First-principles data

HfO2 in Pca21, Al on Hf's site next to F on O's site, charge +1, spin 1/2, on the O site with 3 Hf at a mean 2.10 Å, about C1 symmetry, nucleus: O with 3 Hf at 2.01 to 2.21 Å, 2.78 Å from the atom with the most spin by HSE (remark: a lower, rearranged state exists; the electron may be partly the host's own) => Np↑ − Np↓ in the atom's PAW sphere 0.027 electrons
alpha-Al2O3, aluminum-site beryllium (Be(Al)), charge 0, spin 1/2, about C1 symmetry, nucleus: O with 4 Al at 1.87 to 2.03 Å, 2.46 Å from the atom with the most spin by HSE => Np↑ − Np↓ in the atom's PAW sphere 0.115 electrons
zircon-type HfSiO4, hafnium-site titanium neighboring a vacancy on the oxygen sublattice (Ti(Hf)–V(O)), charge -2, spin 1, about Cs symmetry, nucleus: O with 1 Si at 1.58 Å and 1 Hf at 1.99 Å, 2.89 Å from the atom with the most spin by HSE => Np↑ − Np↓ in the atom's PAW sphere 0.005 electrons
low quartz (SiO2), silicon-site hafnium neighboring silicon-site zirconium (Hf(Si)–Zr(Si)), charge +1, spin 1/2, about C1 symmetry, nucleus: O with 1 Si at 1.62 Å and 1 Zr at 1.90 Å, 2.52 Å from the atom with the most spin by HSE => Np↑ − Np↓ in the atom's PAW sphere 0.037 electrons
monoclinic ZrO2 in #14, zirconium-site hafnium neighboring zirconium-site titanium (Hf(Zr)–Ti(Zr)), charge -2, spin 1, about C1 symmetry, nucleus: O with 2 Zr at 1.98 to 2.06 Å and 1 Ti at 2.15 Å, 2.15 Å from the atom with the most spin by HSE => Np↑ − Np↓ in the atom's PAW sphere -0.004 electrons
cubic Y2O3, yttrium-site hafnium neighboring the oxygen self-interstitial (Hf(Y)–O(i)), charge 0, spin 1/2, on the Y site with 6 O at a mean 2.28 Å, about C1 symmetry, nucleus: O with 1 Hf at 2.11 Å, 1 O at 2.16 Å and 3 Y at 2.29 to 2.52 Å, part of the defect and with the most spin by HSE (remark: this charge is never the stable one) => Np↑ − Np↓ in the atom's PAW sphere 0.506 electrons
alpha-GaN, nitrogen-site arsenic neighboring gallium-site lithium (As(N)–Li(Ga)), charge -1, spin 1/2, about C3v symmetry, nucleus: N with 4 Ga at 1.94 to 1.96 Å, 3.46 Å from the atom with the most spin, mean of 3 alike by HSE => Np↑ − Np↓ in the atom's PAW sphere 0.023 electrons
h-BN, boron-site magnesium neighboring a nitrogen antisite on the boron site (Mg(B)–N(B)), at the measured lattice, charge 0, spin 1/2, about C1 symmetry, nucleus: N with 3 N at 1.31 to 1.41 Å, part of the defect and with the most spin by HSE => Np↑ − Np↓ in the atom's PAW sphere 0.342 electrons
2H-AlN, nitrogen-site carbon neighboring aluminum-site germanium (C(N)–Ge(Al)), charge -1, spin 1/2, about Cs symmetry, nucleus: N with 3 Al at 1.86 to 1.87 Å and 1 Ge at 2.05 Å, 2.05 Å from the atom with the most spin by HSE (remark: this charge is never the stable one) => Np↑ − Np↓ in the atom's PAW sphere 0.070 electrons
B4 ZnO, zinc-site copper neighboring oxygen-site sulfur (Cu(Zn)–S(O)), charge 0, spin 1/2, about Cs symmetry, nucleus: O with 4 Zn at 1.98 to 1.99 Å, 2.85 Å from the atom with the most spin by HSE => Np↑ − Np↓ in the atom's PAW sphere 0.006 electrons
MgO in Fm-3m, B on Mg's site next to a vacancy of Mg, charge 0, spin 1/2, about Cs symmetry, nucleus: O with 5 Mg at 2.02 to 2.07 Å, 3.06 Å from the atom with the most spin, mean of 2 alike by HSE (remark: HSE06, which gave the structure, may spread the hole too far) => Np↑ − Np↓ in the atom's PAW sphere 0.035 electrons
ZrSiO4 in I41/amd, N on O's site next to a vacancy of O, charge +2, spin 1/2, about Cs symmetry, nucleus: O with 1 Si at 1.63 Å and 2 Zr at 2.10 to 2.37 Å, 2.94 Å from the atom with the most spin, mean of 2 alike by HSE => Np↑ − Np↓ in the atom's PAW sphere 0.011 electrons
anatase TiO2 in #141, titanium-site aluminum neighboring oxygen-site nitrogen (Al(Ti)–N(O)), charge +1, spin 1/2, about Cs symmetry, nucleus: O with 1 N at 1.33 Å and 2 Ti at 2.02 to 2.16 Å, 1.33 Å from the atom with the most spin by HSE => Np↑ − Np↓ in the atom's PAW sphere 0.242 electrons
bixbyite In2O3, oxygen-site nitrogen neighboring a vacancy on the indium sublattice (N(O)–V(In)), charge +1, spin 1/2, on the In site with 6 O at a mean 2.19 Å, about C1 symmetry, nucleus: N with 2 O at 1.36 to 1.37 Å, part of the defect and with the most spin by HSE (remark: this charge is never the stable one) => Np↑ − Np↓ in the atom's PAW sphere 0.513 electrons
rutile GeO2, germanium-site iridium (Ir(Ge)), charge +1, spin 1, about D2h symmetry, nucleus: O with 2 Ge at 1.91 Å and 1 Ir at 1.92 Å, 1.92 Å from the atom with the most spin, mean of 2 alike by HSE => Np↑ − Np↓ in the atom's PAW sphere 0.090 electrons